{"formula": "BaF2", "sg": "P-62m, #189", "xc": "r²SCAN", "shear modulus μ [GPa]": 27.5, "tensile modulus [GPa]": 72.7, "Poisson's ratio": 0.32, "density [g/cm3]": 5.46, "hydrostatic bulk modulus [GPa]": 68.3, "universal anisotropy index A^U": 0.02, "measured": "BaF2 (Fm-3m): Poisson's ratio 0.303 (295 K, Hill average of single-crystal elastic constants), density 4.83 g/cm³ (293 K), bulk modulus 55.5 GPa (single crystal, 295 K, from single-crystal elastic constants); BaF2 (cubic, Fm-3m): Young's modulus 65 GPa (293 K, polycrystal average from single-crystal data); BaF2 (fluorite, Fm-3m): shear modulus 25.5 GPa (298 K, Hill average, pulse superposition)"}
{"formula": "GaNi3Ca2", "sg": "P63/mmc, #194", "xc": "r²SCAN", "shear modulus μ [GPa]": 38.1, "tensile modulus [GPa]": 100, "Poisson's ratio": 0.31, "density [g/cm3]": 5.62, "hydrostatic bulk modulus [GPa]": 89.5, "universal anisotropy index A^U": 0.41}